First-principles data

compound & space group & case & functional & remark & result \\
\hline
Sr$_{2}$Pd$_{6}$BSi & C2/m & neutral Sr vacancy (VSr), 30-atom supercell & HSE06 hybrid DFT & - & density of states within about 0.4 eV of the Fermi level 0.316 states/eV per atom \\
MnCoB2 & Pmc21 & - & GGA-PBEsol & - & density of states within about 0.4 eV of the Fermi level 0.714 states/eV per atom; spin polarisation near the Fermi level -28.72 %; largest spin moment on one atom 1.555 μB \\
Ba$_{6}$Ga$_{2}$O & P2$_{1}$/c & La dopant on a Ba site (LaBa) (site 1 of 3), 1 out of 24 & HSE06 hybrid DFT & - & density of states within about 0.4 eV of the Fermi level 0.749 states/eV per atom \\
Ba2SrInO & P4/mmm & Rb substituting for Ba, 1 in 12 & GGA-PBEsol & - & density of states within about 0.4 eV of the Fermi level 0.642 states/eV per atom \\
SrMgAg & Fmmm & - & r2SCAN meta-GGA & - & density of states within about 0.4 eV of the Fermi level 0.571 states/eV per atom \\
TaFePd$_{14}$ & P4/mmm & neutral Pd vacancy (VPd) (site 5 of 5), 32-atom supercell & r2SCAN meta-GGA & - & density of states within about 0.4 eV of the Fermi level 0.853 states/eV per atom; spin polarisation near the Fermi level -13.96 %; net spin moment of the cell 9.075 μB; largest spin moment on one atom 3.527 μB \\
Au$_{2}$CuAlTe$_{4}$ & I-42m & - & PBEsol+D3 & - & density of states within about 0.4 eV of the Fermi level 0.506 states/eV per atom \\
Sn$_{3}$Ge$_{11}$ & R3m & Al dopant on a Sn site (AlSn) (site 2 of 3), 1 out of 9 & BEEF-vdW & - & density of states within about 0.4 eV of the Fermi level 0.110 states/eV per atom \\
Si$_{2}$GeC$_{2}$ & Cm & - & AM05 & - & density of states within about 0.4 eV of the Fermi level 0.088 states/eV per atom \\
CuAuSn & I4/mmm & Li dopant on a Cu site (LiCu), 1 out of 10 & DFT-LDA & - & density of states within about 0.4 eV of the Fermi level 0.305 states/eV per atom \\
L12 TiPd$_{3}$ & - & vanadium dopant on a Ti site, 1 out of 8 & HSE06 hybrid DFT & doubtful & density of states within about 0.4 eV of the Fermi level 0.148 states/eV per atom; net spin moment of the cell 1.998 μB \\
Co$_{9}$B$_{2}$Ge$_{4}$ & I-42m & - & r2SCAN meta-GGA & - & density of states within about 0.4 eV of the Fermi level 0.590 states/eV per atom; spin polarisation near the Fermi level -30.14 %; largest spin moment on one atom 0.951 μB \\
ZrTaIr$_{6}$ & P4/mmm & neutral Zr on the Ir site (ZrIr) (site 1 of 2), 32-atom supercell & HISS & - & density of states within about 0.4 eV of the Fermi level 0.285 states/eV per atom \\
Co$_{3}$Ga$_{2}$Al & P4/mmm & - & GGA-PBEsol & - & density of states within about 0.4 eV of the Fermi level 0.584 states/eV per atom \\
Zr$_{6}$N$_{2}$O & Pnnm & neutral N vacancy (VN), 36-atom supercell & HSE06 hybrid DFT & - & density of states within about 0.4 eV of the Fermi level 0.484 states/eV per atom \\
Hf5Al2N3 & R-3m & Co substituting for Al, 1 in 8 & GGA-PBEsol & - & density of states within about 0.4 eV of the Fermi level 0.392 states/eV per atom; spin polarisation near the Fermi level 0.03 %; net spin moment of the cell 1.398 μB; largest spin moment on one atom 1.086 μB \\
HfW$_{3}$N$_{2}$ & P4mm & Bi dopant on a W site (BiW) (site 3 of 3), x_Bi = 4.17% & r²SCAN+SOC & - & density of states within about 0.4 eV of the Fermi level 0.283 states/eV per atom \\
Ba$_{6}$Cu$_{3}$Al$_{2}$Ga$_{19}$ & P1 & near pair & r2SCAN meta-GGA & doubtful & density of states within about 0.4 eV of the Fermi level 0.332 states/eV per atom \\
ordered Ta$_{0.75}$Nb$_{0.25}$PtSi & Pm & - & OFR2 & - & density of states within about 0.4 eV of the Fermi level 0.523 states/eV per atom \\
YZnSn & P6$_{3}$/mmc & Bi dopant on a Sn site (BiSn), 1 out of 12 & N12 & - & density of states within about 0.4 eV of the Fermi level 0.259 states/eV per atom \\
NbO (niobium monoxide) & Pm-3m & Sc dopant on a Nb site (ScNb), 1 out of 12 & r²SCAN+rVV10 & - & density of states within about 0.4 eV of the Fermi level 0.299 states/eV per atom \\
HfPd$_{9}$Sn$_{2}$ & P4/mmm & neutral Pd vacancy (VPd) (site 1 of 4), 24-atom supercell & r2SCAN meta-GGA & - & density of states within about 0.4 eV of the Fermi level 0.247 states/eV per atom \\
Ca$_{2}$Rh$_{4}$InSb$_{3}$ & P-4m2 & neutral Sb vacancy (VSb) (4-fold site), 30-atom supercell & vdW-DF-C09 & - & density of states within about 0.4 eV of the Fermi level 0.605 states/eV per atom \\
ScRh$_{4}$Ga$_{3}$ & R-3m & neutral Sc on the Rh site (ScRh) (14-fold site), 32-atom supercell & GGA-PBEsol & - & density of states within about 0.4 eV of the Fermi level 0.390 states/eV per atom \\
Ti$_{4}$CuBi$_{2}$ & I4/mcm & - & optPBE-vdW & - & density of states within about 0.4 eV of the Fermi level 1.276 states/eV per atom \\
Sc$_{2}$VIr$_{5}$B$_{2}$ & P4/mbm & Al dopant on a B site (Al$_{\mathrm{B}}$), 1 out of 8 & r2SCAN meta-GGA & - & density of states within about 0.4 eV of the Fermi level 0.409 states/eV per atom; spin polarisation near the Fermi level 23.49 %; largest spin moment on one atom 0.634 μB \\
VSnS$_{2}$Se$_{2}$ & P-3m1 & Al dopant on a Sn site (Al$_{\mathrm{Sn}}$), 1 out of 4 & rev-vdW-DF2 & - & density of states within about 0.4 eV of the Fermi level 0.473 states/eV per atom; spin polarisation near the Fermi level 39.99 %; net spin moment of the cell 3.424 μB; largest spin moment on one atom 0.983 μB \\
AgCu$_{2}$TiS$_{4}$ & I-42m & P dopant on a S site (PS), 1 out of 16 & r²SCAN+SOC & - & density of states within about 0.4 eV of the Fermi level 0.467 states/eV per atom \\
MgNi$_{6}$As$_{3}$P & P-6m2 & - & r2SCAN meta-GGA & - & density of states within about 0.4 eV of the Fermi level 0.542 states/eV per atom; energy of mixing from MgNi6As4 and MgNi6P4 in the P-6m2 structure -8.387 meV/atom \\
MgTi$_{5}$Ni$_{6}$ & C2/m & - & HSE06 hybrid DFT & - & density of states within about 0.4 eV of the Fermi level 0.580 states/eV per atom \\
Nb2CN & P3m1 & neutral C vacancy (site 2 of 2), 32-atom cell & r²SCAN+SOC & - & density of states within about 0.4 eV of the Fermi level 0.382 states/eV per atom \\
Ta$_{2}$WAl & P4/mmm & neutral Ta on the W site (TaW), 32-atom supercell & OFR2 & - & density of states within about 0.4 eV of the Fermi level 0.576 states/eV per atom \\